Simulation summary

r²SCAN predicts that Sb2SnTe (R-3m) has a mass per unit volume of 6.64 g/cm3, a cohesive energy of 2.68 eV/atom and an electronic density of states at the Fermi level N(EF) of 0.174 per eV per atom.